Computed values

With HSE06 ΔSCF on r2SCAN+rVV10 geometries, we obtain for a surface Hf atom (bonded to 5 O, and to O of the adsorbate; 0.8 Å below the adsorbate-free surface's top heavy atom) beside intact adsorbed CO2 on clean monoclinic HfO2(001) surface (surface concentration Γ = 0.95 nm⁻²) (remark: its lab check passed, but had no case like this; the surface is metastable, as it has a lower form; its calibration, in a metal, may not carry over; less sure for a transition metal in a compound) a core-level Hf 4f7/2 binding energy (from the vacuum level of the adsorbate-free surface, calibrated to one measured line) of 22.25 eV.